Calculations on fluorine substituting for oxygen in amorphous InGaZnO4 (at an O site originally bonded to Zn at 1.91 Å, In at 2.16 Å, In at 2.16 Å, In at 2.29 Å) with r²SCAN (remark: a learned potential made the glass; not checked against measurements; one site in one model; includes a lasting rearrangement of the glass) yield a (+/−) defect level below the bottom of the conduction band of -1.16 eV.